DFT results

a-InGaZnO₄ model prepared by cooling at 3 K/ps, In atom (bonded to 5 O; to 4 O without the defect; 2.59 Å from the defect) at interstitial H (charge -1; as a hydroxyl; nearest metals Ga at 2.4 Å, In at 2.5 Å, Zn at 2.6 Å, In at 2.6 Å and Ga at 3.5 Å) by LAK on r2SCAN geometries (remark: such values missed their lab check, which had only other elements; a learned potential made the glass; metals trap two of the electrons, and in HSE06 such forms are almost never as stable as charge +1; includes a lasting rearrangement of the glass) => ¹¹⁵In C_Q -267 MHz
a-In-Zn-O (cation ratio In:Zn = 1:1), In atom (bonded to 6 O; 2.58 Å from the defect) at an O vacancy holding two H (charge +2; as one H on metal and a hydroxyl; the missing O was bonded to 2 In and 1 Zn; nearest metals Zn at 1.9 Å, In at 2.0 Å, In at 2.3 Å, In at 3.2 Å and In at 3.4 Å) by LAK on r2SCAN geometries (remark: such values missed their lab check, which had only other elements; a learned potential made the glass) => ¹¹⁵In C_Q -128 MHz
In₂O₃ (amorphous), In atom (neighbours O at 2.12, 2.14, 2.15, 2.18 and 2.18 Å; nearest metal In at 3.18 Å; 2.69 Å from the defect) at interstitial H (charge +1; as a hydroxyl; nearest metals In at 2.7 Å, In at 2.7 Å, In at 2.8 Å, In at 3.1 Å and In at 3.3 Å) by HSE06 on r2SCAN geometries (remark: such values missed their lab check, which had only other elements; a learned potential made the glass; includes a lasting rearrangement of the glass) => ¹¹⁵In C_Q 203 MHz, electric field gradient asymmetry parameter 0.29
a-In-Zn-O (cation ratio In:Zn = 2:1), In atom (bonded to 6 O; 3.56 Å from the defect) at an O vacancy holding two H (charge +2; as one H on metal and a hydroxyl; the missing O was bonded to 4 In; nearest metals In at 2.1 Å, In at 2.2 Å, In at 2.7 Å, In at 3.1 Å and In at 3.5 Å) by DFT (r2SCAN) (remark: such values missed their lab check, which had only other elements; a learned potential made the glass) => ¹¹⁵In C_Q -63 MHz, electric field gradient asymmetry parameter 0.71